Computed values

Compound  Space group  measured  Theory  Result
2H-MoSe2  P6_3/mmc  bulk modulus = 45.7 GPa  r²SCAN+rVV10  compression modulus 48 GPa
HfVO4  C2/m  -  r2SCAN meta-GGA  theoretical density 6.27 g/cm³; energy above the convex hull of competing phases 59 meV atom⁻¹; energy of cohesion 6.89 eV per atom
Rb3Mn2F7  I4/mmm  -  r²SCAN+U  theoretical density 4.13 g/cm³; energy above the convex hull of competing phases 0 meV atom⁻¹
hexagonal MnNiGe  P63/mmc  -  r2SCAN meta-GGA  maximum local magnetic moment 3.77 Bohr magnetons; μ_0M_s 0.00 T; spin polarization ratio at the Fermi energy (absolute value) 0.00 %; lowest energy among non-FM spin configurations, referenced to FM -16.7 meV per magnetic atom
RbInTe2  I4/mcm  -  G0W0@r²SCAN, before the exciton  theoretical Eg (G0W0, no excitonic correction) 2.35 eV
Ba2VO4  P21/c  -  r²SCANh  E_f -3.03 eV per atom
indium molybdenum telluride InMo3Te3  P6_3/m  -  r²SCAN+rVV10  total magnetic moment per atom 0.00 μ_B/atom
Ti2NbMo2 intermetallic  R-3m  -  r2SCAN meta-GGA  average volume per atom 16.4 Å^3/atom